First-principles data

- PrAg8Al4 [I4/mmm], (100) surface: r2SCAN surface formation energy 1.1 J m-2
- CaNi₂O₅ [Pmmn], (012) slab: r2SCAN (remark: may be polar) surface formation energy 0.8 J m-2
- La₂Te₅ [Cmcm], (010) slab: r2SCAN+D4 surface formation energy 0.1 J m-2
- B2 magnesium oxide, (100) slab: r2SCAN (remark: perhaps lowered by a distortion) surface formation energy 4.1 J m-2; vs lab value: MgO (periclase, Fm-3m): surface energy = 1.2 J/m² (single crystal, (100) face, 298 K, cleavage)
- Hf₂RbSe₆ [Immm], (013) slab: r2SCAN surface formation energy 0.2 J m-2
- ZrHf₅N₆ [C2/m], (201̄) slab: r2SCAN surface formation energy 1.7 J m-2
- indium monoxide [Pbca], (100) slab: r2SCAN surface formation energy 1.0 J m-2
- AuNiZr [Pnma], (101) slab, ISPIN = 1: r2SCAN surface formation energy 1.7 J m-2
- Ga₂TcHf₂ [P4/mbm], (301) slab: r2SCAN surface formation energy 2.0 J m-2
- MoGa₇Si₈O₂₈ [P1], (1̄11) slab: r2SCAN (remark: may be polar) surface formation energy 1.2 J m-2
- CdRh₃Hf₂ [P3̄m1], (101̄3) slab: r2SCAN surface formation energy 1.7 J m-2
- Lu₃Ge₄ [Cmcm], (001) slab: r2SCAN (remark: perhaps lowered by a distortion) surface formation energy 1.0 J m-2